Calculated properties

Q: What does r2SCAN + spin-orbit coupling give for p-type conduction in alpha-TeO2 (space group P4_12_12)?
A: The absolute Seebeck coefficient S(T = 900 K) at doping level N = 1e+18 cm⁻³ is 832 μV K⁻¹, the absolute Seebeck coefficient S(T = 900 K) at doping level N = 1e+19 cm⁻³ is 634 μV K⁻¹, the absolute Seebeck coefficient S(T = 900 K) at doping level N = 1e+20 cm⁻³ is 436 μV K⁻¹ and the absolute Seebeck coefficient S(T = 900 K) at doping level N = 1e+21 cm⁻³ is 238 μV K⁻¹.

Task: estimate the r2SCAN meta-GGA result for Ca4SeS3 (space group P2/c).
Answer: rms vibrational amplitude of calcium along a single axis at T = 298 K 0.091 Å, rms vibrational amplitude of selenium along a single axis at T = 298 K 0.085 Å and rms vibrational amplitude of sulfur along a single axis at T = 298 K 0.088 Å